Formula; Theory; Optical trap depth E_opt [eV]
excess hole in strained MgO (ε = +1%, +1%); VASP (tuned hybrid, single points); 1.89